## Ba5Sb3F (I4/mcm, No. 140), positive charge carriers (holes)
r2SCAN + SOC results
remark: The undoped crystal's own electrons and holes change the coefficient by 10 μV/K or more up to 10¹⁸ per cm³ at 900 K, and the second set's often at heavier doping and lower temperature too. Those values hang on the gap, and on giving electrons and holes the same relaxation time. r2SCAN usually makes a gap too narrow. HSE06 gives these bands a gap of 0.95 eV
Seebeck coefficient at 900 K and a carrier concentration of 1e+18 cm⁻³: 224 μV K⁻¹
Seebeck coefficient at 900 K and a carrier concentration of 1e+19 cm⁻³: 383 μV K⁻¹
Seebeck coefficient at 900 K and a carrier concentration of 1e+20 cm⁻³: 207 μV K⁻¹
Seebeck coefficient at 900 K and a carrier concentration of 1e+21 cm⁻³: 53 μV K⁻¹

## strontium bismuth gallium oxide (SrBiGaO4) (Cmcm, No. 63), positive charge carriers (holes)
HSE06 + SOC results
Seebeck coefficient at 900 K and a carrier concentration of 1e+18 cm⁻³: 771 μV K⁻¹
Seebeck coefficient at 900 K and a carrier concentration of 1e+19 cm⁻³: 573 μV K⁻¹
Seebeck coefficient at 900 K and a carrier concentration of 1e+20 cm⁻³: 375 μV K⁻¹
Seebeck coefficient at 900 K and a carrier concentration of 1e+21 cm⁻³: 184 μV K⁻¹

## Be2Si2AsP3 (C2, No. 5), mobile electrons
r2SCAN + SOC results
Seebeck coefficient at 900 K and a carrier concentration of 1e+18 cm⁻³: -607 μV K⁻¹
Seebeck coefficient at 900 K and a carrier concentration of 1e+19 cm⁻³: -412 μV K⁻¹
Seebeck coefficient at 900 K and a carrier concentration of 1e+20 cm⁻³: -233 μV K⁻¹
Seebeck coefficient at 900 K and a carrier concentration of 1e+21 cm⁻³: -104 μV K⁻¹

## dysprosium oxide telluride (Dy2O2Te) (I4/mmm, No. 139), positive charge carriers (holes)
HSE06 results
Seebeck coefficient at 900 K and a carrier concentration of 1e+18 cm⁻³: 720 μV K⁻¹
Seebeck coefficient at 900 K and a carrier concentration of 1e+19 cm⁻³: 522 μV K⁻¹
Seebeck coefficient at 900 K and a carrier concentration of 1e+20 cm⁻³: 324 μV K⁻¹
Seebeck coefficient at 900 K and a carrier concentration of 1e+21 cm⁻³: 135 μV K⁻¹

## Cs2NaTlF6 (Fm-3m), electrons
r2SCAN + SOC results
Seebeck coefficient at 900 K and a carrier concentration of 1e+18 cm⁻³: -609 μV K⁻¹
Seebeck coefficient at 900 K and a carrier concentration of 1e+19 cm⁻³: -411 μV K⁻¹
Seebeck coefficient at 900 K and a carrier concentration of 1e+20 cm⁻³: -220 μV K⁻¹
Seebeck coefficient at 900 K and a carrier concentration of 1e+21 cm⁻³: -69 μV K⁻¹

## Ba3SrSb2O9 (P-1, No. 2), mobile electrons
r2SCAN + SOC results
Seebeck coefficient at 900 K and a carrier concentration of 1e+18 cm⁻³: -531 μV K⁻¹
Seebeck coefficient at 900 K and a carrier concentration of 1e+19 cm⁻³: -335 μV K⁻¹
Seebeck coefficient at 900 K and a carrier concentration of 1e+20 cm⁻³: -150 μV K⁻¹

## Sr2(O2)F2 (C2/m), electrons
HSE06 + SOC results
Seebeck coefficient at 900 K and a carrier concentration of 1e+18 cm⁻³: -755 μV K⁻¹
Seebeck coefficient at 900 K and a carrier concentration of 1e+19 cm⁻³: -556 μV K⁻¹
Seebeck coefficient at 900 K and a carrier concentration of 1e+20 cm⁻³: -360 μV K⁻¹
Seebeck coefficient at 900 K and a carrier concentration of 1e+21 cm⁻³: -173 μV K⁻¹

## cadmium zinc oxide (CdZnO2) (Pna21, No. 33), positive charge carriers (holes)
r2SCAN + SOC results
remark: The undoped crystal's own electrons and holes change the coefficient by 10 μV/K or more up to 10¹⁹ per cm³ at 600 K and up to 10²⁰ at 900 K, and the second set's often at heavier doping and lower temperature too. Those values, of which some even have their sign reversed, hang on the gap, and on giving electrons and holes the same relaxation time. r2SCAN usually makes a gap too narrow. HSE06 gives these bands a gap of 1.59 eV
Seebeck coefficient at 900 K and a carrier concentration of 1e+18 cm⁻³: -207 μV K⁻¹
Seebeck coefficient at 900 K and a carrier concentration of 1e+19 cm⁻³: 71 μV K⁻¹
Seebeck coefficient at 900 K and a carrier concentration of 1e+20 cm⁻³: 383 μV K⁻¹
Seebeck coefficient at 900 K and a carrier concentration of 1e+21 cm⁻³: 207 μV K⁻¹

## Cu2ZnGeTe4 (I-42m, No. 121), positive charge carriers (holes)
HSE06 + SOC results
Seebeck coefficient at 900 K and a carrier concentration of 1e+18 cm⁻³: -35 μV K⁻¹
Seebeck coefficient at 900 K and a carrier concentration of 1e+19 cm⁻³: 73 μV K⁻¹
Seebeck coefficient at 900 K and a carrier concentration of 1e+20 cm⁻³: 189 μV K⁻¹
Seebeck coefficient at 900 K and a carrier concentration of 1e+21 cm⁻³: 80 μV K⁻¹

## magnesium cadmium telluride (MgCd2Te3) (Cc, No. 9), mobile electrons
HSE06 + SOC results
Seebeck coefficient at 900 K and a carrier concentration of 1e+18 cm⁻³: -387 μV K⁻¹
Seebeck coefficient at 900 K and a carrier concentration of 1e+19 cm⁻³: -200 μV K⁻¹
Seebeck coefficient at 900 K and a carrier concentration of 1e+20 cm⁻³: -71 μV K⁻¹

## K3LiP2O7 (C2221, No. 20), positive charge carriers (holes)
r2SCAN + SOC results
remark: The holes are so heavy that they may hop rather than move in bands, which the calculation assumes
Seebeck coefficient at 900 K and a carrier concentration of 1e+18 cm⁻³: 849 μV K⁻¹
Seebeck coefficient at 900 K and a carrier concentration of 1e+19 cm⁻³: 650 μV K⁻¹
Seebeck coefficient at 900 K and a carrier concentration of 1e+20 cm⁻³: 452 μV K⁻¹
Seebeck coefficient at 900 K and a carrier concentration of 1e+21 cm⁻³: 252 μV K⁻¹

## magnesium molybdate (MgMoO4) (I41/amd, No. 141), mobile electrons
HSE06 + SOC results
Seebeck coefficient at 900 K and a carrier concentration of 1e+18 cm⁻³: -757 μV K⁻¹
Seebeck coefficient at 900 K and a carrier concentration of 1e+19 cm⁻³: -558 μV K⁻¹
Seebeck coefficient at 900 K and a carrier concentration of 1e+20 cm⁻³: -364 μV K⁻¹
Seebeck coefficient at 900 K and a carrier concentration of 1e+21 cm⁻³: -189 μV K⁻¹

## Mg3Nb2O8 (C2/m), electrons
r2SCAN + SOC results
Seebeck coefficient at 900 K and a carrier concentration of 1e+18 cm⁻³: -848 μV K⁻¹
Seebeck coefficient at 900 K and a carrier concentration of 1e+19 cm⁻³: -650 μV K⁻¹
Seebeck coefficient at 900 K and a carrier concentration of 1e+20 cm⁻³: -452 μV K⁻¹
Seebeck coefficient at 900 K and a carrier concentration of 1e+21 cm⁻³: -255 μV K⁻¹

## Cs2Se3 (Cmc21), electrons
r2SCAN + SOC results
remark: The undoped crystal's own electrons and holes change the coefficient by 10 μV/K or more up to 10¹⁸ per cm³ at 900 K, and the second set's often at heavier doping and lower temperature too. Those values hang on the gap, and on giving electrons and holes the same relaxation time. r2SCAN usually makes a gap too narrow. HSE06 gives these bands a gap of 1.63 eV
Seebeck coefficient at 900 K and a carrier concentration of 1e+18 cm⁻³: -568 μV K⁻¹
Seebeck coefficient at 900 K and a carrier concentration of 1e+19 cm⁻³: -408 μV K⁻¹
Seebeck coefficient at 900 K and a carrier concentration of 1e+20 cm⁻³: -218 μV K⁻¹
Seebeck coefficient at 900 K and a carrier concentration of 1e+21 cm⁻³: -62 μV K⁻¹

## NdRh3C (Pm-3m), electrons
r2SCAN + SOC results
remark: The undoped crystal's own electrons and holes change the coefficient by 10 μV/K or more up to 10²¹ per cm³ at 300 K, up to 10²¹ at 600 K and up to 10²¹ at 900 K, and the second set's often at heavier doping and lower temperature too. Those values hang on the overlap, and on giving electrons and holes the same relaxation time. r2SCAN can close a real gap. In the DFT code and without spin-orbit coupling, HSE06 gives these bands no gap
Seebeck coefficient at 900 K and a carrier concentration of 1e+18 cm⁻³: -13 μV K⁻¹
Seebeck coefficient at 900 K and a carrier concentration of 1e+19 cm⁻³: -13 μV K⁻¹
Seebeck coefficient at 900 K and a carrier concentration of 1e+20 cm⁻³: -14 μV K⁻¹
Seebeck coefficient at 900 K and a carrier concentration of 1e+21 cm⁻³: -20 μV K⁻¹

## lanthanum yttrium zirconium oxide (La3YZr4O14) (R-3m, No. 166), positive charge carriers (holes)
r2SCAN + SOC results
Seebeck coefficient at 900 K and a carrier concentration of 1e+18 cm⁻³: 820 μV K⁻¹
Seebeck coefficient at 900 K and a carrier concentration of 1e+19 cm⁻³: 622 μV K⁻¹
Seebeck coefficient at 900 K and a carrier concentration of 1e+20 cm⁻³: 423 μV K⁻¹
Seebeck coefficient at 900 K and a carrier concentration of 1e+21 cm⁻³: 224 μV K⁻¹

## LaMoO5 (P21/c), electrons
HSE06 + SOC results
Seebeck coefficient at 900 K and a carrier concentration of 1e+18 cm⁻³: -760 μV K⁻¹
Seebeck coefficient at 900 K and a carrier concentration of 1e+19 cm⁻³: -562 μV K⁻¹
Seebeck coefficient at 900 K and a carrier concentration of 1e+20 cm⁻³: -364 μV K⁻¹
Seebeck coefficient at 900 K and a carrier concentration of 1e+21 cm⁻³: -169 μV K⁻¹

## ZnSnAsP (I212121, No. 24), mobile electrons
HSE06 + SOC results
Seebeck coefficient at 900 K and a carrier concentration of 1e+18 cm⁻³: -385 μV K⁻¹
Seebeck coefficient at 900 K and a carrier concentration of 1e+19 cm⁻³: -229 μV K⁻¹
Seebeck coefficient at 900 K and a carrier concentration of 1e+20 cm⁻³: -182 μV K⁻¹

## cubic perovskite RbHgF3, mobile electrons
HSE06 + SOC results
Seebeck coefficient at 900 K and a carrier concentration of 1e+18 cm⁻³: -511 μV K⁻¹
Seebeck coefficient at 900 K and a carrier concentration of 1e+19 cm⁻³: -315 μV K⁻¹
Seebeck coefficient at 900 K and a carrier concentration of 1e+20 cm⁻³: -137 μV K⁻¹

## Hg3Te2Br2 (I213, No. 199), mobile electrons
HSE06 + SOC results
Seebeck coefficient at 900 K and a carrier concentration of 1e+18 cm⁻³: -649 μV K⁻¹
Seebeck coefficient at 900 K and a carrier concentration of 1e+19 cm⁻³: -451 μV K⁻¹
Seebeck coefficient at 900 K and a carrier concentration of 1e+20 cm⁻³: -258 μV K⁻¹
Seebeck coefficient at 900 K and a carrier concentration of 1e+21 cm⁻³: -103 μV K⁻¹

## PbCdO3 (Pnma), electrons
r2SCAN + SOC results
remark: The undoped crystal's own electrons and holes change the coefficient by 10 μV/K or more up to 10¹⁸ per cm³ at 300 K, up to 10¹⁹ at 600 K and up to 10¹⁹ at 900 K, and the second set's often at heavier doping and lower temperature too. Those values hang on the gap, and on giving electrons and holes the same relaxation time. r2SCAN usually makes a gap too narrow. HSE06 gives these bands a gap of 0.80 eV
Seebeck coefficient at 900 K and a carrier concentration of 1e+18 cm⁻³: -107 μV K⁻¹
Seebeck coefficient at 900 K and a carrier concentration of 1e+19 cm⁻³: -105 μV K⁻¹
Seebeck coefficient at 900 K and a carrier concentration of 1e+20 cm⁻³: -69 μV K⁻¹

## Al4GeS7 (Pmn21), holes
r2SCAN + SOC results
Seebeck coefficient at 900 K and a carrier concentration of 1e+18 cm⁻³: 787 μV K⁻¹
Seebeck coefficient at 900 K and a carrier concentration of 1e+19 cm⁻³: 588 μV K⁻¹
Seebeck coefficient at 900 K and a carrier concentration of 1e+20 cm⁻³: 390 μV K⁻¹
Seebeck coefficient at 900 K and a carrier concentration of 1e+21 cm⁻³: 187 μV K⁻¹

## silver aluminum tin selenide (AgAlSnSe4) (I-4, No. 82), positive charge carriers (holes)
r2SCAN + SOC results
Seebeck coefficient at 900 K and a carrier concentration of 1e+18 cm⁻³: 787 μV K⁻¹
Seebeck coefficient at 900 K and a carrier concentration of 1e+19 cm⁻³: 589 μV K⁻¹
Seebeck coefficient at 900 K and a carrier concentration of 1e+20 cm⁻³: 394 μV K⁻¹
Seebeck coefficient at 900 K and a carrier concentration of 1e+21 cm⁻³: 209 μV K⁻¹

## bismuth trisulfide (Bi2S3) (C2/m, No. 12), positive charge carriers (holes)
r2SCAN + SOC results
remark: The undoped crystal's own electrons and holes change the coefficient by 10 μV/K or more up to 10¹⁹ per cm³ at 600 K and up to 10²⁰ at 900 K, and the second set's often at heavier doping and lower temperature too. Those values, of which some even have their sign reversed, hang on the gap, and on giving electrons and holes the same relaxation time. r2SCAN usually makes a gap too narrow. HSE06 gives these bands a gap of 0.62 eV
Seebeck coefficient at 900 K and a carrier concentration of 1e+18 cm⁻³: -133 μV K⁻¹
Seebeck coefficient at 900 K and a carrier concentration of 1e+19 cm⁻³: 70 μV K⁻¹
Seebeck coefficient at 900 K and a carrier concentration of 1e+20 cm⁻³: 269 μV K⁻¹
Seebeck coefficient at 900 K and a carrier concentration of 1e+21 cm⁻³: 120 μV K⁻¹